Computed values

CmO2 in Fm-3m, -0.5% biaxial strain in the (111) plane | PBEsol+U (remark: doubtful) | near-Fermi-level density of states (DOS, window half-width ≈ 0.2 eV) 0.570 states/eV per atom | ⟨v_F⟩ 2.194 10⁵ m/s | spin polarization around the Fermi energy 100 %